PBEsol ΔSCF on r2SCAN+rVV10 geometries predicts that a surface O atom (bonded to H and 2 Hf, and to Ti of the adsorbate; 1.0 Å below the adsorbate-free surface's top heavy atom) beside the adsorbed product of the step O-H* + Ti(OiPr)4 → O-Ti(OiPr)3* + iPrOH on hydroxylated m-HfO2(-111) with 2.3 terminal OH, 2.3 bridging OH and 2.3 H2O per nm² (surface concentration Γ = 0.76 nm⁻²) (remark: its lab check passed, but had no case like this; the product may have lower forms) has a core-level O 1s binding energy (from the vacuum level of the adsorbate-free surface, calibrated to one measured line) of 536.58 eV and a core-level O 1s binding-energy shift (relative to the substrate's own line) of 1.69 eV.

HSE06 ΔSCF on r2SCAN+rVV10 geometries gives a surface O atom (bonded to H and Si, and to Ru of the adsorbate; level with the adsorbate-free surface's top heavy atom) beside the adsorbed product of the step O-Ru(EtCp)* + O3 → O-Ru(EtCpO3)* (earlier: Ru(EtCp)(dmpd) binds at O-H and loses dmpd as Hdmpd; dmpd = 2,4-dimethylpentadienyl) on α-cristobalite SiO2 (101) with silanol number α_OH = 4.9 nm⁻² (single silanols) (surface concentration Γ = 0.61 nm⁻²) (remark: its lab check passed, but had no case like this; the product may have lower forms) a core-level O 1s binding energy (from the vacuum level of the adsorbate-free surface, calibrated to one measured line) of 539.05 eV and a core-level O 1s binding-energy shift (relative to the substrate's own line) of 1.10 eV.